First-principles data

| Crystal | Symmetry | Case | Functional | Remark | Result |
|---|---|---|---|---|---|
| SiC | F-43m, no. 216 | Si-site Be impurity at the Lomer edge dislocation with C core, Burgers vector 1/2⟨110⟩, line along ⟨110⟩, glide plane (001), core structure: 5/7 ring, one defect per 12.3 Å of line | HSE06 on r2SCAN geometries | the same calculation in r2SCAN missed its lab check in Si; the crystal between the cell's cores is strongly sheared | binding energy to the dislocation (positive = attractive) at a Fermi level 0.34 eV above the VBM 2.06 eV; binding energy to the dislocation (positive = attractive) at a Fermi level 2.18 eV above the VBM 0.93 eV |
| Si | Fd-3m, no. 227 | silver interstitial at the Lomer edge dislocation, Burgers vector 1/2⟨110⟩, line along ⟨110⟩, glide plane (001), core structure: 5/7 ring, one defect per 15.4 Å of line | DFT-r2SCAN | this method missed its lab check; the crystal between the cell's cores is strongly sheared | defect–dislocation interaction energy at defect charge q = +1, with attraction counted as positive 1.28 eV |
| InP | F-43m, no. 216 | Ti_In at the In core of the 90° Shockley partial dislocation, Burgers vector 1/6⟨112⟩, line along ⟨110⟩, glide plane (111), core structure: glide set, with the double-period reconstruction, one defect per 16.7 Å of line | HSE06 on r2SCAN geometries | the same calculation in r2SCAN missed its lab check in Si; includes the potential of a charged line, which depends on the cell | binding energy to the dislocation (positive = attractive) at a Fermi level 0.82 eV above the VBM 0.41 eV; binding energy to the dislocation (positive = attractive) at a Fermi level 1.35 eV above the VBM 0.17 eV |
| GaAs | F-43m, no. 216 | P_Ga at the Ga core of the 90° Shockley partial dislocation, Burgers vector 1/6⟨112⟩, line along ⟨110⟩, glide plane (111), core structure: glide set, with the double-period reconstruction, one defect per 16.0 Å of line | HSE06 on r2SCAN geometries | the same calculation in r2SCAN missed its lab check in Si; includes the potential of a charged line, which depends on the cell | binding energy to the dislocation (positive = attractive) at a Fermi level 0.45 eV above the VBM 1.81 eV; binding energy to the dislocation (positive = attractive) at a Fermi level 1.19 eV above the VBM 1.60 eV |
| GaN | P6_3mc, no. 186 | Se_N at an a-type edge threading dislocation, Burgers vector 1/3⟨11-20⟩, line along [0001], glide plane (1-100), core structure: 8 ring, one defect per 10.4 Å of line | HSE06 on r2SCAN geometries | the same calculation in r2SCAN missed its lab check in Si; the clean core has a lower form, which was corrected for; the core shifts or is rebuilt, so it depends on the defects' spacing | binding energy to the dislocation (positive = attractive) at a Fermi level 0.65 eV above the VBM 2.85 eV; binding energy to the dislocation (positive = attractive) at a Fermi level 2.84 eV above the VBM 4.32 eV |